First-principles data

According to LAK on r2SCAN geometries, beryllium-doped GaP (F-43m) with a dopant concentration of 7.7×10²⁰ atoms/cm³ (3.12% of the gallium replaced) (neutral dopants arranged periodically, fixed undoped r2SCAN cell, without spin-orbit interaction) (remark: not checked against measurements) has an energy separation of the L valley from the lowest conduction band minimum in the undoped crystal of 0.230 eV, a L-valley energy relative to the conduction band edge (doped minus undoped) of -0.005 eV, a Γ-valley offset from the conduction band edge in the undoped material of 0.665 eV and a shift of the Γ-point conduction band valley relative to EC after doping of -0.002 eV.